DFT results

With r²SCAN, we obtain for Cr2CuO3 [#12] a total magnetic moment per atom of 0.16 μ_B/atom.
Calculations on Cr2SiO5 [#36] with r²SCAN yield a total magnetic moment per atom of 0.75 μ_B/atom.
With LDA+U, we obtain for MnCl2 [#12] a total magnetic moment per atom of 0.00 μ_B/atom.
Calculations on NiCoRbF6 [#74] with r²SCAN yield a total magnetic moment per atom of 0.22 μ_B/atom.
With GGA-PBEsol, we obtain for Pt5CoSi2Ge [Pm] (+2% biaxial strain in the (001) plane, other dimensions held) a total magnetic moment per atom of 0.07 μ_B/atom.
Calculations on Co3Pd4Ni3 [Cm] with LDA yield a total magnetic moment per atom of 0.87 μ_B/atom.
With GGA-PBE, we obtain for WMn3Co4P4 [Pm] (+2.25% biaxial strain in the (100) plane) a total magnetic moment per atom of 0.85 μ_B/atom.
With WC, we obtain for cubic perovskite MnCsF3 a total magnetic moment per atom of 0.00 μ_B/atom.